Computed values

Task: estimate the PET-OMat-S (machine-learned potential) result for Hf₃P₂Se₂S (Amm2) (remark: doubtful: the cell and its end members may not have kept one structure).
Answer: ΔE_mix vs. P6̄2m Hf₃P₂S₃ and P6̄2m Hf₃P₂Se₃ -0.143 meV atom⁻¹